Computed values

With r²SCAN, we obtain for Pt2S2SeTe (Cm, No. 8) an average DOS within approximately ±0.4 eV of the Fermi level of 0.186 states/eV per atom.

Calculations on NbTe2Se (Pm, No. 6) with r²SCAN+D3(BJ) yield a volume per atom of 25.6 Å^3/atom.

With HSE, we obtain for a neutral O-site vacancy in ScNiNO (Pmmm, No. 47) (32-site supercell) a computed widest DOS gap near the Fermi level EF of 2.062 eV, a computed energy gap between occupied and unoccupied states of 2.062 eV, a total spin moment ms of the cell of 0.000 Bohr magnetons and a highest spin moment of any atom of 1.660 Bohr magnetons.

Calculations on the (111) surface of cadmium monoxide (Pm-3n, No. 223) (slab thickness = 3.6 Å) with GGA-PBEsol yield a CBM depth below vacuum of 4.29 eV.

With HSE, we obtain for Nb2In5 (P4/mbm) a computed energy band gap of 0.00 eV.

With mBEEF, we obtain for MgNiO2 (Pmmm) a highest spin moment of any atom of 1.545 Bohr magnetons.

Calculations on substitutional Zn on the Mg site in MgYIn (P-62m, No. 189) (11.1% Zn doping) with r²SCAN yield an a-axis lattice constant of 7.475 Å, a length of lattice vector c of 4.652 Å, an avg. dopant–NN distance (12 neighbors) of 3.241 Å and a volume change per atom of -1.288 %.

Calculations on Li4NbSnF12 (C2/m, No. 12) with EV93 (remark: doubtful: the average over energy may be far from the value at the Fermi level itself, and can even change the other way) yield an average DOS within approximately ±0.4 eV of the Fermi level of 0.458 states/eV per atom.

Calculations on La4RuCu3 (Pmm2, No. 25) with PET-OMAD-S (machine-learned potential) (remark: doubtful: it relaxed to a cell whose proportions differ from the given one's by over 8%) yield a bulk modulus B0 of 59 GPa.

With r²SCAN, we obtain for a neutral Ag-on-La antisite (next to 3 Ag and 4 Ni) in La2NiAg (P21/m, No. 11) (32-site supercell) an average outward relaxation of the first-neighbor shell around the defect of 0.028 Å and a max. displacement of host atoms of 0.274 Å.

Calculations on a neutral Sc-site vacancy in Sc2HfB6 (P6/mmm, No. 191) (27-site supercell) with HISS yield an average DOS within approximately ±0.4 eV of the Fermi level of 0.163 states/eV per atom.

With r²SCAN, we obtain for the (110) surface of IrGe (Pnma, No. 62) (slab thickness = 9.0 Å) a work function φ of 4.72 eV.

With PET-MAD-S 1.6 (machine-learned potential), we obtain for Tl5BiTe4 (C2/m, No. 12) a Hill-averaged shear modulus GH of 6.04 GPa, a polycrystalline Young's modulus (Hill) of 16.51 GPa, a Poisson's ratio νH in the Hill approximation of 0.366, a speed of sound (longitudinal, polycrystalline) of 1.914 km/s, a transverse sound velocity vt of the polycrystalline aggregate of 0.879 km/s and a Debye temperature ΘD from the average sound velocity of 88.52 K.

Calculations on Zn3Ta2O8 (C2/c) with r²SCAN+D3(BJ)-ATM (remark: doubtful: it includes the strain energy of another functional's geometry) yield a ΔEf of -2.44 eV atom⁻¹.

With r²SCAN, we obtain for Au substituting for Co in Rb2AgCoCl6 (Fm-3m) (1 in 4) an a-axis lattice constant of 10.04 Å, an avg. dopant–NN distance (6 neighbors) of 2.493 Å and a volume change per atom of 4.362 %.

Calculations on Nb4Co6GaGe (P-6m2, No. 187) with PET-OMat-S (machine-learned potential) yield a Hill-averaged shear modulus GH of 88.19 GPa, a polycrystalline Young's modulus (Hill) of 229.0 GPa, an elastic constant C11 of 327.2 GPa, an elastic constant C12 of 107.7 GPa, an elastic constant C13 of 126.1 GPa and an elastic constant C33 of 330.7 GPa.